Simulation summary

Q: What does r²SCAN+rVV10 give for AgS [Pbca]?
A: The E_form is -0.05 eV/atom.

Q: What does DFT (r2SCAN) give for WSi2P4 [P63/mmc]?
A: The E_form is -0.30 eV/atom.

Task: estimate the r²SCAN+rVV10 result for Ca3Th3F16 [P321].
Answer: E_form -4.25 eV/atom

Q: What does DFT (r2SCAN) give for AlTi4N4 [I4/m]?
A: The E_form is -1.56 eV/atom.

Q: What does r²SCAN+rVV10 give for Ge2NbOF7 [Pc]?
A: The E_form is -2.63 eV/atom.

Q: What does DFT (r2SCAN) give for Mg3ZnS4 [Pmn21]?
A: The E_form is -1.48 eV/atom.

Q: What does DFT (r2SCAN) give for MgIn3Te4 [Pm-3m]?
A: The E_form is -0.52 eV/atom.

Q: What does DFT (r2SCAN) give for KSrSc6Au8Ge8 [P3]?
A: The E_form is -0.67 eV/atom.

Q: What does hybrid DFT (HSE06) give for MoGaAl [Cmcm]?
A: The E_form is -0.28 eV/atom.

Task: estimate the DFT (r2SCAN) result for WRe3C2 [P-6m2].
Answer: E_form -0.09 eV/atom

Task: estimate the r²SCAN+rVV10 result for BaAc5Te8 [I-4].
Answer: E_form -1.94 eV/atom

Task: estimate the DFT (r2SCAN) result for VCo2B4 [Immm].
Answer: E_form -0.51 eV/atom

Task: estimate the hybrid DFT (HSE06) result for pyrochlore Gd2Zr2O7.
Answer: E_form -3.60 eV/atom

Task: estimate the r²SCAN+rVV10 result for Li3InO3 [R-3c].
Answer: E_form -1.89 eV/atom

Task: estimate the hybrid DFT (HSE06) result for Zn3W2TeO12 [P2/c].
Answer: E_form -1.69 eV/atom

Task: estimate the DFT (r2SCAN) result for CaCoGe [P4/nmm].
Answer: E_form -0.43 eV/atom

Q: What does DFT (r2SCAN) give for Ag3ReO4Te [P213]?
A: The E_form is -0.94 eV/atom.

Q: What does DFT (r2SCAN) give for CaScMg7Sn [P4/mmm]?
A: The E_form is -0.12 eV/atom.

Q: What does DFT (r2SCAN) give for KHf7TaC2N8 [Pm] (without spin polarization)?
A: The E_form is -1.56 eV/atom.

Q: What does DFT (r2SCAN) give for Ag2InBSe4 [I-4]?
A: The E_form is -0.33 eV/atom.

Q: What does DFT (r2SCAN) give for ZrHgCd [Pnma]?
A: The E_form is -0.16 eV/atom.

Task: estimate the DFT (r2SCAN) result for ScTi9N9 [P-1].
Answer: E_form -1.90 eV/atom

Q: What does r²SCAN+rVV10 give for Ga4SnSe7 [Pc]?
A: The E_form is -0.66 eV/atom.

Task: estimate the r²SCAN+U result for La3Bi5O12 [I213].
Answer: E_form -2.23 eV/atom